a (110)-oriented Au₅Ti₃ surface (P4/mmm, no. 123) (12.0 Å film) was studied in GAM, where its near-Fermi-level density of states (DOS, window half-width ≈ 0.2 eV) equals 0.857 states/eV per atom, its spin polarisation of the electronic states near the Fermi level equals 1.54 % and its max. atomic spin moment m_s equals 1.207 μB.
Within PBEsol, a (110)-oriented Fe₂V₃ surface (P4/mmm, no. 123) (8.1 Å film) is found to have a near-Fermi-level density of states (DOS, window half-width ≈ 0.2 eV) of 1.061 states/eV per atom and a spin polarisation of the electronic states near the Fermi level of 0.18 %.
A two-dimensional (2D) nanosheet of SnZrTe₄ (P2/m, no. 10) (1 layer) was studied in LDA (remark: doubtful), where its near-Fermi-level density of states (DOS, window half-width ≈ 0.2 eV) equals 0.332 states/eV per atom.
a (100)-oriented Au₄BaAs₂ surface (C2/m, no. 12) (8.0 Å film) was studied in r2SCAN, where its near-Fermi-level density of states (DOS, window half-width ≈ 0.2 eV) equals 0.191 states/eV per atom.
Within r2SCAN+D3(BJ)-ATM, a (110)-oriented AgAuScY surface (F-43m, no. 216) (4.9 Å film) (remark: doubtful) is found to have a near-Fermi-level density of states (DOS, window half-width ≈ 0.2 eV) of 0.961 states/eV per atom.
The (110) surface of HfTiGe4 (C2/m) (5.9 Å film) was studied in r2SCAN, where its near-Fermi-level density of states (DOS, window half-width ≈ 0.2 eV) equals 0.458 states/eV per atom.
a (001)-oriented Cu₅Pt₂ surface (C2/c, no. 15) (17.0 Å film) was studied in HSE06, where its near-Fermi-level density of states (DOS, window half-width ≈ 0.2 eV) equals 0.255 states/eV per atom.
Within r2SCAN, a (11-20)-oriented GaMnMoC surface (P-3m1, no. 164) (4.4 Å film) is found to have a near-Fermi-level density of states (DOS, window half-width ≈ 0.2 eV) of 0.433 states/eV per atom, a spin polarisation of the electronic states near the Fermi level of -3.09 % and a max. atomic spin moment m_s of 3.130 μB.